DFT results

PBEsol+U+V (U and V by linear response) run on Co₂LiO₄ (Imma, #74), element: Co finished: largest moment of an atom by PBEsol+U+V = 1.28 μB
DFT-PBE run on delafossite LuAgO₂ finished: energy of formation = -2.24 eV/atom
rev-vdW-DF2 run on Cs2Ta3I6Cl3 (C2/m) finished: volume = 33.5 Å³/atom
DFT-HSE06 run on MnCaO₂ (Fd3̄m, #227) finished: computed band gap = 3.94 eV
r2SCAN+rVV10 run on AuBiS₂ (R3̄m, #166) finished: density = 9.12 g/cm³, energy above competing phases = 202 meV/atom, cohesive energy = 3.23 eV/atom
r2SCAN+U, with Yb³⁺ and U = 5 eV run on A-type Yb₂O₃, U: 5, valence: 3 finished: band gap with the 4f electrons by r2SCAN+U = 2.81 eV
DFT-PBE run on FeRbO₂ (I4̄2d, #122) finished: net moment = 0.00 μB/atom
DFT-HSE06 run on TaAcRa₂O₆ (Fm3̄m, #225) finished: volume = 17.4 Å³/atom
r2SCAN+rVV10 run on Se₆I₂ (C2, #5) finished: net moment = 0.00 μB/atom
r2SCAN+rVV10 run on MgAgAs-type SnAuEr (remark: 4f moments left out) finished: net moment = 0.00 μB/atom
DFT-r2SCAN run on TaMg₃O₃F₅ (Pmm2, #25) finished: volume = 11.2 Å³/atom
DFT-r2SCAN run on Hf2PtCu (Fm-3m) finished: computed band gap = 0.00 eV
DFT-r2SCAN run on Ti₂H (Pn3̄m, #224) finished: density = 4.26 g/cm³, energy above competing phases = 45 meV/atom, cohesive energy = 4.14 eV/atom, states at Fermi level = 0.72 per eV per atom
r2SCAN+rVV10 run on Mn₃Rb₂Cl₈ (P3̄m1, #164) finished: net moment = 0.00 μB/atom
DFT-r2SCAN run on Bi₂LaLiCs₂ (P4₂/nmc, #137) finished: density = 5.25 g/cm³, energy above competing phases = 2 meV/atom, cohesive energy = 2.72 eV/atom
r2SCAN+rVV10 run on NiS4 (P2/m) finished: volume = 17.4 Å³/atom